DFT results

Calculations on the (110) surface of GeSi$_2$ (I4$_1$/amd, tetragonal) (film thickness: 6.9 Å, termination: H) with WC yield an IP of 5.14 eV.
With MGGAC, we obtain for the (100) surface of Ba$_2$MgB$_2$S$_6$ (C2/m, monoclinic) (film thickness 14.9 Å) an IP of 4.71 eV.
Calculations on a sheet of SiP (R3m) (1 layer) with LDA yield an IP of 6.27 eV.
With HSEsol, we obtain for a (11-20) film of SrIn2SnO6 (about 11 Å thick (on the ordered crystal's own axes), with S for the outermost O) an IP of 7.19 eV.
With r2SCAN, we obtain for the (100) surface of ordered Cd$_{0.6}$Zn$_{0.4}$S (C2, monoclinic) (film thickness 13.4 Å) an IP of 6.28 eV.
Calculations on the (11$\bar{2}$0) surface of potassium hydrogen sulfide (R3m, rhombohedral) (film thickness 9.8 Å) with PBEsol (remark: doubtful: this method may have relaxed the cell to another structure than the given one) yield an IP of 4.83 eV.
With PBEsol, we obtain for the (11$\bar{2}$0) surface of CsRbY$_2$Se$_4$ (P$\bar{6}$m2, hexagonal) (film thickness 4.2 Å) an IP of 5.09 eV.
Calculations on the (11$\bar{2}$0) surface of Sc$_2$CS (P6$_3$/mmc, hexagonal) (film thickness 6.8 Å) with N12 yield an IP of 3.86 eV.
With HISS, we obtain for the (10$\bar{1}$1) surface of ilmenite-type zinc metastannate (R$\bar{3}$, rhombohedral) (film thickness 17.5 Å) an IP of 8.55 eV.
With HISS, we obtain for the (100) surface of YMoO$_3$ (Pnma, orthorhombic) (film thickness 11.8 Å) (remark: not the ground state) an IP of 4.10 eV.
With PBEsol, we obtain for the (110) surface of Rb$_2$PdF$_3$Br (Amm2, orthorhombic) (film thickness 7.2 Å) (remark: doubtful: the cells may differ in a second way, such as a distortion that only some of them made, so their differences needn't come from the stated change) an IP of 4.94 eV.
Calculations on a sheet of Ge$_2$PtS$_2$Te$_2$ with SG4 yield an IP of 5.72 eV.